{"formula": "elemental silicon", "case": "substitutional magnesium impurity, charge q = 0, electron spin 1, symmetry ≈ C_3v", "xc": "PBEsol on HSE06 geometries", "total magnesium spin population [electrons]": 0.17, "total silicon spin population [electrons]": 1.83}
{"formula": "magnesium monoxide", "case": "oxygen self-interstitial, -1 charge state, S = 1/2, near-D3d symmetry", "xc": "DD-PBE0 on HSE06 geometries", "remark": "this charge is never the stable one", "total magnesium spin population [electrons]": -0.01, "total oxygen spin population [electrons]": 1.01}
{"formula": "quartz (silicon(IV) oxide)", "sg": "P3₂21", "case": "defect pair of magnesium at the silicon position and phosphorus at the silicon position, defect charge 0, electron spin 1/2, point symmetry ~C1", "xc": "r2SCAN on HSE06 geometries", "remark": "HSE06, which gave the structure, may spread the hole too far", "total magnesium spin population [electrons]": -0.01, "total oxygen spin population [electrons]": 1.02, "total phosphorus spin population [electrons]": 0.00, "total silicon spin population [electrons]": -0.01}
{"formula": "β-trisilicon tetranitride", "case": "magnesium at the silicon position, net charge 0, S = 1 spin state, roughly Cs-symmetric", "xc": "r2SCAN on HSE06 geometries", "total magnesium spin population [electrons]": 0.00, "total nitrogen spin population [electrons]": 2.03, "total silicon spin population [electrons]": -0.02}
{"formula": "rutile tin(IV) oxide", "sg": "P4₂/mnm", "case": "magnesium at the tin position, charge 0, spin 1, about C2v symmetry", "xc": "r2SCAN on HSE06 geometries", "total magnesium spin population [electrons]": -0.01, "total oxygen spin population [electrons]": 2.05, "total tin spin population [electrons]": -0.04}
{"formula": "tetragonal strontium titanium oxide", "sg": "I4/mcm", "case": "magnesium at the titanium position, defect charge -1, electron spin 1/2, point symmetry ~C1", "xc": "r2SCAN on HSE06 geometries", "remark": "this charge is never the stable one; some of the distortion may be the host's own", "total magnesium spin population [electrons]": 0.00, "total oxygen spin population [electrons]": 1.07, "total strontium spin population [electrons]": -0.01, "total titanium spin population [electrons]": -0.06}
{"formula": "zinc monoxide", "case": "defect pair of magnesium at the zinc position and a vacant zinc site, spin-3/2 center with charge +1, near-Cs symmetry", "xc": "r2SCAN on HSE06 geometries", "total magnesium spin population [electrons]": 0.00, "total oxygen spin population [electrons]": 2.76, "total zinc spin population [electrons]": 0.24}